S1 Sn1 (1 0 0) in I4/m, 16.6 Å thin film | HISS (remark: doubtful: it includes the strain energy of another functional's geometry) | surface energy 0.06 J/m²
Ge1 Ni5 (1 1 0) in Cmme, 6.0 Å thin film | AM05 (remark: doubtful: it includes the strain energy of another functional's geometry) | surface energy 2.25 J/m²
Au6Ag5Cu in Immm, (001) surface, 18.2 Å film | LDA (remark: doubtful: it includes the strain energy of another functional's geometry) | surface energy 1.55 J/m²
As1 Cu1 In2 Se2 (1 0 0) in I$\bar{4}$m2, 8.4 Å thin film | AM05 (remark: doubtful: it includes the strain energy of another functional's geometry) | surface energy 0.42 J/m²
Al1 C1 Y1 (1 1 0) in Cmcm, 6.5 Å thin film | HSE06 (remark: doubtful: it includes the strain energy of another functional's geometry) | surface energy 1.97 J/m²
Ga1 In1 P1 Sb1 (1 0 0) in Pmm2, 18.9 Å thin film | r2SCAN | surface energy 0.37 J/m²
Ge1 Te4 Zn2 (1 0 1) in I$\bar{4}$2m, 21.3 Å thin film | r2SCAN+SOC (remark: doubtful: it includes the strain energy of another functional's geometry) | surface energy 0.26 J/m²
Co5 Ni2 (0 0 1) in C2/m, 16.2 Å thin film | PBEsol | surface energy 3.02 J/m²
Fe3B in Pnma, (010) surface, 6.5 Å film | MACE-MPA-0 (machine-learned potential) | surface energy 3.12 J/m²
Ge2 Ni3 Si1 Ti3 (10$\bar{1}$0) in P$\bar{6}$2m, 5.3 Å thin film | PBEsol | surface energy 2.55 J/m²
RhNi2Te6 in P-31m, (11-20) surface, 6.7 Å film | PBEsol | surface energy 0.68 J/m²
SrMn2C2 in I4/mmm, (100) surface, 7.1 Å film | optPBE-vdW (remark: doubtful: it includes the strain energy of another functional's geometry) | surface energy 1.80 J/m²